Calculated properties

Q: What does r²SCAN give for GaPtLaH$_{2}$ (P6$_{3}$/mmc)?
A: The magnetic moment is 0.00 μ_B/atom.

Q: What does r2SCAN+rVV10 give for GaCu$_{2}$Ba (R$\bar{3}$m)?
A: The magnetic moment is 0.00 μ_B/atom.

Q: What does r2SCAN+rVV10 give for TlGe$_{3}$SbTe$_{5}$ (Cm)?
A: The magnetic moment is 0.00 μ_B/atom.

Task: estimate the HSEsol result for Pt$_{7}$GeS$_{8}$O$_{32}$ (P$\bar{1}$).
Answer: magnetic moment 0.00 μ_B/atom

Q: What does r2SCAN+U+rVV10 give for CoCuO$_{2}$ (P6$_{3}$/mmc)?
A: The magnetic moment is 0.00 μ_B/atom.

Task: estimate the r2SCAN+rVV10 result for K$_{3}$SbSe$_{4}$ (I$\bar{4}$3m).
Answer: magnetic moment 0.00 μ_B/atom

Task: estimate the r²SCAN result for ZrBaO$_{3}$ (P6$_{3}$/mmc).
Answer: magnetic moment 0.00 μ_B/atom

Task: estimate the HSE result for AgIn2AsTe2 (I-4m2).
Answer: magnetic moment 0.00 μ_B/atom